Calculated properties

At the r²SCAN level, In7N3Sb4 in R3 shows a theoretical density of 6.410 g/cm^3, an average nearest-neighbor distance of 2.417 Å, a lattice constant a of 10.87 Å, a length of lattice vector c of 10.12 Å and a first-shell ⟨d⟩ at the In site of 2.364 Å. According to r²SCAN, CaPd₂Zn₂ in No. 139 has a theoretical density of 6.819 g/cm^3, an average nearest-neighbor distance of 2.654 Å, a lattice constant a of 4.094 Å, a length of lattice vector c of 11.15 Å and a ⟨d_NN⟩ (Pd site, 5-fold coordination) of 2.543 Å.